Within r2SCAN-D4//ωB97X-D3(BJ), the gas-phase dissociative electron attachment e⁻ + iPrCpH → C8H11⁻ (SMILES C[C](C)C1=CC=CC1) + H (parent molecule: 1-isopropylcyclopentadiene) (remark: not checked against measurements) is found to have an E$_{th}$ (thermochemical, 0 K) of 2.58 eV.
wurtzite BN, 180° domain wall, (11-20) wall plane (armchair-type inversion domain boundary (IDB)) was studied in r2SCAN+rVV10 (remark: this method missed its lab check), where its expansion normal to the domain wall equals 3 pm.
Within PBEsol ΔSCF on r2SCAN+rVV10 geometries, a Pt atom (in C9H15Pt; bonded to 8 C) of the adsorbed product of the step Pt(MeCp)Me3 → C9H15Pt* + H* (Pt(MeCp)Me3 dissociates at a C-H bond of the ring's methyl) on bare Ir(111) (coverage 0.98 per nm²) (remark: its lab check passed, but had no case like this; its calibration, in a metal, may not carry over; the product may have lower forms; a charge-transfer final state, so the main line may lie higher; less sure for a transition metal in a compound) is found to have a Pt 4f7/2 binding energy (referenced to the Fermi level, calibrated to one measured line) of 72.99 eV.
a free-standing (111) film of 5 cation layers cut from non-polar orthorhombic (Pbcn) Hf0.5Zr0.5O2 (indexed on a 4.9 × 5.7 × 5.2 Å cell, Hf and Zr in alternate planes, at +1.5% biaxial strain, bare) was studied in r2SCAN+rVV10 (remark: not checked against measurements), where its surface energy σ (mean of both faces, relative to the equally strained crystal) equals 1.61 J/m^2, its energy with respect to strain-free monoclinic bulk (P21/c) equals 646.9 meV per cation, its E$_{rel}$ of the parent bulk at equal strain (ref. unstrained bulk m-phase, P21/c) equals 147.4 meV per cation and its absolute vacuum-level difference between the two surfaces equals 0.12 eV.
Within rev-vdW-DF2 on r2SCAN+rVV10 geometries, the reaction Ge-O + H2 → Ge-H + H-O of one molecule with one Ge-O bond in glassy GeO$_{2}$ (attack at Ge 4-fold coordinated by O, leaving O 2-fold coordinated by Ge with a 114° bond angle, one 1.77 Å bond chosen for low TS and product energies) (remark: the same calculation in r2SCAN+rVV10 missed its lab check on reaction energies; a learned potential made the glass; reducing the cations instead may be far more favourable) is found to have a net reaction energy E$_{rxn}$ (reference: molecule in vacuum and empty glass matrix, negative values favorable) of -0.77 eV.
Within LC-ωPBE-D3(BJ)/SMD//B3LYP-D4, the oxidation of the Ge–H bond in Ge(OH)$_{3}$-H by H$_{2}$O$_{2}$ in aqueous solution (with 3 extra water molecules treated explicitly, 1 mol L⁻¹ etchant, oxidation via a multistep mechanism) (remark: this method missed its lab check; ωB97M-V's barriers for Ge and SiGe are far above those from measured etch rates) is found to have a maximum Gibbs energy rise from the reactants or any minimum to a later transition state at 25 °C of 164.1 kJ mol⁻¹ and a log₁₀(k$_{TST}$/s⁻¹) per bond (25 °C, [etchant] = 1 M) of -16.0.
Within CCSD(T)//ωB97X-D3(BJ), the H-loss channel forming CoH⁻ in DEA to gaseous CoH$_{2}$ (remark: not checked against measurements; a ground state's spin is unsure) is found to have an E$_{th}$ (thermochemical, 0 K) of 1.89 eV.
the aqueous equilibrium [Sc(H2O)7]³⁺ + F⁻ ⇌ [ScF(H2O)5]²⁺ + 2 H2O was studied in ωB97M-V/SMD//B3LYP-D4 with 12 explicit outer waters (remark: this method missed its lab check; the method's mean absolute error on like measurements is 1.8 log units), where its base-10 logarithm of the binding constant K at 25 °C equals 5.4 and its standard reaction Gibbs energy at 25 °C equals -30.9 kJ mol⁻¹.